{"compound": "Cu5AgZn6", "space_group": "Cmmm", "method": "r²SCAN", "ΔEf [eV atom⁻¹]": -0.08}
{"compound": "Mg3Pd2AgIn3", "space_group": "P-62m", "method": "r²SCAN", "ΔEf [eV atom⁻¹]": -0.39}
{"compound": "triclinic C15H14FNO2", "space_group": "P-1", "method": "r2SCAN+rVV10", "ΔEf [eV atom⁻¹]": -0.21}
{"compound": "Sr3PbTe4", "space_group": "P4/mmm", "method": "r2SCAN+rVV10", "ΔEf [eV atom⁻¹]": -1.64}
{"compound": "Sr2Ag4Sn3Ge", "space_group": "P-4m2", "method": "r²SCAN", "ΔEf [eV atom⁻¹]": -0.32}
{"compound": "Cd(CH4N2S)2(SCN)2·2H2O", "space_group": "P-1", "method": "r2SCAN+rVV10", "ΔEf [eV atom⁻¹]": -0.36}
{"compound": "Rh4InGa3", "space_group": "I4/mmm", "method": "r²SCAN", "ΔEf [eV atom⁻¹]": -0.64}
{"compound": "BiFe2GaO6", "space_group": "C2/c", "method": "r2SCAN+U", "ΔEf [eV atom⁻¹]": -1.63}
{"compound": "tetragonal V5Mo4Fe", "space_group": "P4/mmm", "method": "r²SCAN", "ΔEf [eV atom⁻¹]": -0.11}
{"compound": "monoclinic Y2Ag7Al3", "space_group": "P2/m", "method": "r²SCAN", "ΔEf [eV atom⁻¹]": -0.27}
{"compound": "orthorhombic Sc2Zn3Al3", "space_group": "Amm2", "method": "r²SCAN", "ΔEf [eV atom⁻¹]": -0.37}
{"compound": "trigonal Rb3LaSb2O8", "space_group": "P-3m1", "method": "r²SCAN", "ΔEf [eV atom⁻¹]": -2.04}